Computed values

r²SCAN gives CoPd4Ni2Ag (space group P4mm, no. 99) a magnetization M of 0.61 Bohr magnetons per atom.
HISS gives Ca7Sb3O2 (space group I4/mmm, no. 139) (constrained to the Ca7Bi3O2 lattice) a calculated band gap of 0.00 eV.
LDA predicts that CuSnAgIn (space group Pmm2, no. 25) has a N(E) within ~0.2 eV of E_F of 0.350 states/eV per atom.
HISS gives MgRh4CoGa2 (space group P4/mmm, no. 123) a N(E) within ~0.2 eV of E_F of 0.242 states/eV per atom, a spin polarisation near the Fermi level of -0.68 % and a maximum local spin moment of 2.529 μ_B.
SCAN predicts that BaHfSb2O8 (space group P-3m1, no. 164) (remark: doubtful) has a hole conductivity effective mass (directional harmonic mean) of 2.676 m_e.
r²SCAN gives CaMg2MnSe4 (space group Fmmm, no. 69) a maximum local spin moment of 4.405 μ_B.
WC predicts that MgPt4PdSb (space group P4/mmm) has a N(E) within ~0.2 eV of E_F of 0.381 states/eV per atom.
GGA-PBEsol gives pyrite-type GeN2 (space group Pa-3, no. 205) (ε_[111] = -1%, uniaxial) a mean atomic volume of 8.5 Å3/atom.
rev-vdW-DF2 predicts that SnPtO4 (space group Cmmm, no. 65) (ε_biax = +1.5% in the (100) plane, all other strains zero) has a strain energy of 8.250 meV/atom and an average in-plane normal stress (+ tensile, − compressive) of 7.686 GPa.
GGA-PBEsol gives Nb3RuMo4 (space group P4/mmm) a N(E) within ~0.2 eV of E_F of 0.895 states/eV per atom, an arithmetic mean of the Voigt and Reuss shear moduli of 78.83 GPa, an E_VRH of 213.6 GPa, a single-crystal elastic constant C11 of 357.6 GPa, a single-crystal elastic constant C12 of 198.7 GPa and a single-crystal elastic constant C13 of 177.6 GPa.
SevenNet-l3i5 (machine-learned potential) gives Ca8Mg6AlCd (space group Cmmm, no. 65) a bulk modulus of 27 GPa.
GGA-PBEsol predicts that ordered TiP0.5Sb0.5 (space group P63/mmc, no. 194) (ε_[11-20] = -2%, uniaxial) has a mean atomic volume of 17.3 Å3/atom.